Computed values

compound & system & functional & zero-point energy [eV] \\
\hline
gaseous GeHMe2⁻ & singlet, anion of: hydridodimethylgermanium & ωB97X-D3(BJ) & 2.118 \\